Computed values

compound & space group & functional & remark & result \\
\hline
AlBe$_3$CuO$_5$(10$\bar{1}$1) surface & R3m & r2SCAN & may be polar & surface energy 1.46 J/m2 \\
AgMgPS$_4$ & Pc & r2SCAN+rVV10 & - & bulk modulus 38 GPa \\
MgO$_{10}$Ti$_5$(001) surface & P2$_1$/m & RPBE & - & adsorption energy of H by RPBE 0.31 eV \\
Cr$_2$Li$_2$O$_7$ & C2/c & r2SCAN & - & calculated band gap 2.65 eV \\